Computed values

Compound & Symmetry & Functional & Shear modulus G [GPa] & Young modulus [GPa] & Poisson's ratio σ & Calculated density [g cm⁻³] & Bulk modulus [GPa] & Universal anisotropy \\
\hline
Ca2PdSn2 & C2/m & r²SCAN & 28.8 & 73.9 & 0.29 & 5.46 & 57.1 & 0.16 \\